{"formula": "Si5C2Ge3", "sg": "I-4m2", "xc": "PET-OMAD-S (machine-learned potential)", "lowest zone-centre optic mode frequency (negative when imaginary) [cm⁻¹]": 77.44}
{"formula": "ScAlO₃", "sg": "#161", "xc": "PBEsol", "lowest zone-centre optic mode frequency (negative when imaginary) [cm⁻¹]": 236.0, "average ε∞": 4.228, "directionally averaged long-wavelength refractive index": 2.056, "birefringence (ne − no)": -0.061}
{"formula": "Ti₃Mo₄", "sg": "#12", "xc": "EAM (force field)", "lowest zone-centre optic mode frequency (negative when imaginary) [cm⁻¹]": 98.12}
{"formula": "AgInSe2", "sg": "P3m1", "xc": "PBEsol", "lowest zone-centre optic mode frequency (negative when imaginary) [cm⁻¹]": 24.93}
{"formula": "W2Mo5", "sg": "C2/m", "xc": "PET-OMAD-S (machine-learned potential)", "lowest zone-centre optic mode frequency (negative when imaginary) [cm⁻¹]": 145.3}
{"formula": "InGaNAs", "sg": "#156", "xc": "PBEsol", "lowest zone-centre optic mode frequency (negative when imaginary) [cm⁻¹]": 40.37}
{"formula": "ordered BiSbSe₁.₅Te₁.₅", "sg": "#8", "xc": "MACE-MPA-0+D3(BJ) (machine-learned potential)", "lowest zone-centre optic mode frequency (negative when imaginary) [cm⁻¹]": 38.77}
{"formula": "Pb₃S₂Se", "sg": "#164", "xc": "LDA", "remark": "doubtful", "lowest zone-centre optic mode frequency (negative when imaginary) [cm⁻¹]": 15.17}